ordered Mg0.25Zn0.75SiP2 [No. 81] was studied in r2SCAN+rVV10, where its bulk modulus B_0 equals 92 GPa.
Within HSE06, CaZnP2 [No. 11] is found to have a computed direct gap E_g^dir of 0.75 eV.
Within r2SCAN, the (10-14) face of ScRh(BO3)2 [No. 148] is found to have an ionization potential of 6.13 eV.
Within r2SCAN, Na2LiMgB6C6 [No. 149] is found to have an α²F-weighted log-average phonon energy from r2SCAN of 62.5 meV, a London magnetic penetration depth of the defect-free crystal from r2SCAN of 86 nm, a ξ_clean (r²SCAN) of 9 nm, a relative spread of the superconducting gap Δ_k across the Fermi surface in r2SCAN of 116 % and a λ⟨ω²⟩ (r2SCAN) of 5336 meV².
Zr2NTe2 [No. 164] was studied in r2SCAN, where its volumetric mass density equals 6.75 g/cm3, its decomposition energy ΔE_d (compound minus competing phases) equals 202 meV atom⁻¹, its cohesion energy equals 5.36 eV/atom and its density of states at the Fermi level equals 0.43 per eV per atom.
Within r2SCAN, the (001) face of RbBiSb [No. 12] is found to have a surface energy σ of 0.16 J m⁻².
Within r2SCAN, Ba2WO5 [Pnma] is found to have a volume per atom of 15.3 Å3/atom.
Within r2SCAN+U, Ni(ClO4)Cl [No. 15] is found to have a magnetic moment per atom of 0.00 Bohr magnetons per atom.
Within r2SCAN+U, MnTi2O5 [No. 63] is found to have a minimum optical phonon frequency at q = 0 of 107 cm-1.
Sr3MgO [No. 221] was studied in r2SCAN+rVV10, where its volume per atom equals 29.5 Å3/atom.
Within HSE06+D3, MgAs2Te4 [No. 166] is found to have an enthalpy of formation of -0.26 eV/atom.
The (111) face of LiTiZn2 [No. 225] was studied in PBEsol, where its surface energy σ equals 1.56 J m⁻².
Within r2SCAN+rVV10, the (011) surface of SF4 [Fdd2] is found to have a surface energy σ of 0.10 J m⁻².
The (10-1) face of Cs3GaS3 [No. 12] was studied in r2SCAN, where its surface energy σ equals 0.20 J m⁻².
Within HSE06, LaTiSiO4N [Cc] is found to have a computed electronic band gap of 3.24 eV.
MgNb6O16 [No. 1] was studied in r2SCAN, where its shear modulus of elasticity equals 71 GPa and its modulus of elasticity equals 187 GPa.
Within r2SCAN, the (114) face of ZnBeS2 [No. 115] is found to have a surface energy σ of 0.55 J m⁻².
BaPo [No. 225] was studied in HSE06, where its enthalpy of formation equals -1.84 eV/atom.
Within r2SCAN, the (111) face of Co3Pt [No. 221] is found to have a surface energy σ of 2.06 J m⁻².
Within r2SCAN, monoclinic Lu2O3 is found to have a max. principal κ_L (300 K, BTE, r2SCAN) of 6.06 W m⁻¹ K⁻¹.
ordered Ba0.5Sr0.5ZrSe0.5S2.5 [No. 26] was studied in r2SCANh, where its computed direct gap E_g^dir equals 1.88 eV and its volumetric mass density equals 4.30 g/cm3.
Within B3LYP, Li2Ti3Pd2AuTlAl2 [No. 44] is found to have a volume per atom of 16.6 Å3/atom.
Within r2SCAN, PtBe4Zn [No. 216] is found to have a magnetic moment per atom of 0.00 Bohr magnetons per atom.
Within r2SCAN, MnCoNiSi [No. 216] is found to have a shear modulus of elasticity of 97 GPa and a modulus of elasticity of 249 GPa.
orthorhombic CaTiO3 was studied in r2SCAN, of the electrons alone, at long wavelengths, where its Δn equals 0.014 and its RI equals 2.375. Measurements on CaTiO3 (Pnma) find a size of the birefringence of 0.017 (perovskite, at 589 nm) and a refractive index of 2.38 (perovskite, at 589 nm, single value).
The (110) surface of Nb5Se4 [I4/m] was studied in r2SCAN, where its work function equals 3.73 eV.
Within r2SCAN, the (100) face of Na2BiSbSe4 [No. 5] is found to have a surface energy σ of 0.30 J m⁻².
V2Os7C [P-3m1] was studied in r2SCAN, where its magnetic moment per atom equals 0.00 Bohr magnetons per atom.
Sc7Se8 [No. 225] was studied in r2SCAN, where its difference in %R between polarizations (λ = 633 nm) equals 0 points, its average interband ε_2 from 800 to 2500 nm equals 4.1, its mean absorption cross section per unit volume of a small sphere in water at wavelengths from 700 to 1350 nm equals 29.3 μm² per μm³ and its mean absorption cross section per unit volume of a small sphere in water at wavelengths from 400 to 700 nm equals 10.0 μm² per μm³.
CaCu2GeTe4 [I-42m] was studied in HSE06, where its magnetic moment per atom equals 0.00 Bohr magnetons per atom.
The (100) surface of IrTe3 [P21/c] was studied in r2SCAN+rVV10, where its surface energy σ equals 0.60 J m⁻².
Li2YScSe2S2 [No. 166] was studied in r2SCAN with the gap of HSE06, with independent particles, where its extinction coefficient k of the film at 193 nm equals 1.23 and its n (film, λ = 193 nm) equals 2.27.